Calculated properties

| Formula | Case | Method | Remark | Fermi level, counted upwards from the conduction band minimum, at which the ion takes two electrons and parts into a neutral O vacancy and a distant ion (charge +1) [eV] |
|---|---|---|---|---|
| one F atom replacing one O atom in amorphous Ga-Zn oxide (Ga:Zn atomic ratio 1:5) | mean over 3 sites with 1 Ga + 2 Zn around the replaced O | HSE06 | a learned potential made the glass; not checked against measurements | 0.29 |
| Cl_O defect in a-In-Ga-Zn-O with a cation ratio of In:Ga:Zn = 3:1:1 | at an O site originally bonded to In at 2.10 Å, In at 2.18 Å, In at 2.23 Å, In at 2.40 Å | HISS | a learned potential made the glass; not checked against measurements; one site in one model; includes a lasting rearrangement of the glass | 1.17 |
| amorphous In$_2$O$_3$ with one O atom replaced by Cl | at an O site originally bonded to In at 2.09 Å, In at 2.14 Å, In at 2.21 Å, In at 2.27 Å | HISS | a learned potential made the glass; not checked against measurements; one site in one model; a lower form of another sort isn't counted | 0.34 |
| O-site Cl dopant in low-density a-InGaZnO$_4$ (4.75 g/cc) | at an O site originally bonded to Zn at 1.95 Å, Zn at 2.00 Å, Zn at 2.05 Å, In at 2.06 Å | r²SCAN | a learned potential made the glass; not checked against measurements; one site in one model; includes a lasting rearrangement of the glass | 0.18 |
| F_O defect in a-In-Ga-Zn-O with a cation ratio of In:Ga:Zn = 1:3:2 | at an O site originally bonded to Ga at 1.87 Å, Ga at 1.87 Å, Ga at 1.88 Å | r²SCAN | a learned potential made the glass; not checked against measurements; one site in one model | 0.62 |
| one F atom replacing one O atom in amorphous In-Zn oxide (In:Zn atomic ratio 5:1) | at an O site originally bonded to In at 2.04 Å, In at 2.11 Å, In at 2.15 Å | HSE06 | a learned potential made the glass; not checked against measurements; one site in one model | 0.92 |
| one F atom replacing one O atom in amorphous In-Zn oxide (In:Zn atomic ratio 1:5) | at an O site originally bonded to Zn at 1.94 Å, Zn at 1.94 Å, Zn at 2.03 Å, Zn at 2.14 Å | HISS | a learned potential made the glass; not checked against measurements; one site in one model | 0.46 |
| one Cl atom replacing one O atom in amorphous In-Zn oxide (In:Zn atomic ratio 1:3) | at an O site originally bonded to Zn at 1.95 Å, Zn at 1.98 Å, Zn at 2.01 Å, In at 2.22 Å | HSE06 (relaxed in HSE06) | a learned potential made the glass; not checked against measurements; one site in one model | 0.97 |
| one Cl atom replacing one O atom in amorphous In-Ga oxide (In:Ga atomic ratio 1:5) | at an O site originally bonded to Ga at 1.87 Å, Ga at 1.91 Å, Ga at 1.92 Å | HISS | a learned potential made the glass; not checked against measurements; one site in one model; includes a lasting rearrangement of the glass | -0.11 |
| one F atom replacing one O atom in amorphous In-Zn oxide (In:Zn atomic ratio 2:1) | at an O site originally bonded to In at 2.05 Å, In at 2.11 Å, In at 2.13 Å | HISS | a learned potential made the glass; not checked against measurements; one site in one model; includes a lasting rearrangement of the glass | 0.58 |
| F_O defect in a-In-Ga-Zn-O with a cation ratio of In:Ga:Zn = 10:1:1 | at an O site originally bonded to In at 2.11 Å, In at 2.18 Å, In at 2.20 Å, In at 2.44 Å | r²SCAN | a learned potential made the glass; not checked against measurements; one site in one model | 1.17 |
| F_O defect in a-In-Ga-Zn-O with a cation ratio of In:Ga:Zn = 2:3:1 | at an O site originally bonded to Ga at 1.86 Å, Zn at 2.05 Å, In at 2.10 Å, In at 2.30 Å | HISS | a learned potential made the glass; not checked against measurements; one site in one model | 0.34 |
| F_O defect in a-In-Ga-Zn-O with a cation ratio of In:Ga:Zn = 1:1:2 | at an O site originally bonded to Ga at 1.79 Å, Ga at 1.85 Å, Zn at 1.94 Å | DD-PBE0 | a learned potential made the glass; not checked against measurements; one site in one model; it settled at another place or with other bonds | -0.21 |
| one F atom replacing one O atom in amorphous In-Ga oxide (In:Ga atomic ratio 2:1) | at an O site originally bonded to Ga at 1.81 Å, In at 2.14 Å, In at 2.28 Å | r²SCAN | a learned potential made the glass; not checked against measurements; one site in one model | 1.10 |
| F_O defect in a-In-Ga-Zn-O with a cation ratio of In:Ga:Zn = 1:2:1 | at an O site originally bonded to Ga at 1.84 Å, Zn at 1.92 Å, In at 2.10 Å | DD-PBE0 | a learned potential made the glass; not checked against measurements; one site in one model; includes a lasting rearrangement of the glass | 0.35 |
| F_O defect in a-In-Ga-Zn-O with a cation ratio of In:Ga:Zn = 5:1:3 | at an O site originally bonded to Zn at 1.99 Å, In at 2.05 Å, In at 2.09 Å | HSE06 | a learned potential made the glass; not checked against measurements; one site in one model | 0.49 |
| Cl_O defect in a-In-Ga-Zn-O with a cation ratio of In:Ga:Zn = 1:3:6 | at an O site originally bonded to Ga at 1.85 Å, Zn at 1.96 Å, Zn at 2.05 Å, In at 2.63 Å | DD-PBE0 | a learned potential made the glass; not checked against measurements; one site in one model | 0.03 |
| one F atom replacing one O atom in amorphous In-Ga oxide (In:Ga atomic ratio 1:2) | at an O site originally bonded to Ga at 1.90 Å, Ga at 1.90 Å, Ga at 1.97 Å, In at 2.54 Å | HISS | a learned potential made the glass; not checked against measurements; one site in one model | 0.15 |
| one F atom replacing one O atom in amorphous Ga-Zn oxide (Ga:Zn atomic ratio 5:1) | at an O site originally bonded to Ga at 1.80 Å, Ga at 1.83 Å, Zn at 2.03 Å | HISS | a learned potential made the glass; not checked against measurements; one site in one model | -0.43 |
| Cl on O's site in amorphous Ga-Zn oxide (Ga:Zn = 1:2) | at an O site originally bonded to Ga at 1.85 Å, Zn at 1.97 Å, Zn at 2.02 Å, Zn at 2.12 Å | HSE06 | a learned potential made the glass; not checked against measurements; one site in one model | -0.08 |
| Cl on O's site in amorphous In-Ga-Zn oxide (In:Ga:Zn = 3:2:1) | at an O site originally bonded to Ga at 1.97 Å, In at 2.12 Å, In at 2.19 Å, In at 2.22 Å | r²SCAN | a learned potential made the glass; not checked against measurements; one site in one model | 0.45 |
| F_O defect in a-In-Ga-Zn-O with a cation ratio of In:Ga:Zn = 2:1:2 | at an O site originally bonded to Zn at 2.01 Å, In at 2.08 Å, In at 2.19 Å, In at 2.24 Å | HISS | a learned potential made the glass; not checked against measurements; one site in one model | 0.28 |
| F_O defect in a-In-Ga-Zn-O with a cation ratio of In:Ga:Zn = 4:1:1 | at an O site originally bonded to In at 2.07 Å, In at 2.10 Å, In at 2.23 Å | HISS | a learned potential made the glass; not checked against measurements; one site in one model; includes a lasting rearrangement of the glass | 0.54 |
| F on O's site in amorphous In-Ga-Zn oxide (In:Ga:Zn = 4:2:3) | at an O site originally bonded to Ga at 1.85 Å, In at 2.09 Å, In at 2.14 Å | r²SCAN | a learned potential made the glass; not checked against measurements; one site in one model | 1.08 |